| crystal | symmetry | system | measured | method | remark | result |
|---|---|---|---|---|---|---|
| Ba3Ga4O9 | #2 | - | - | HSE06 | - | calculated energy band gap 4.70 eV |
| Cu3MgO14V4 | #1 | - | - | r²SCAN+U | the magnetic order is undecided | largest atomic magnetic moment 0.73 μB; net magnetization 0.04 T; lowest energy among non-FM spin configurations, referenced to FM -5 meV per magnetic atom |
| Au5CaSc4 | #123 | (110) facet | - | r2SCAN | - | E_surf 1.10 J/m² |
| K4GeSe4 | Pnma | - | K4GeSe4 (cubic): density 3.155 g/cm³ (203 K, calculated from X-ray cell) | r²SCAN+rVV10 | - | density 2.95 g cm⁻³; signed distance to the hull of all other phases (positive above) 84 meV per atom; cohesive energy (E_coh) 3.17 eV/atom |